- monoclinic AlMgO₅P (P2₁/c), +3.38% shear strain between [010] and [001]: PBEsol (remark: without LO-TO splitting) maximum zone-center phonon frequency (no LO-TO splitting) 1154 cm⁻¹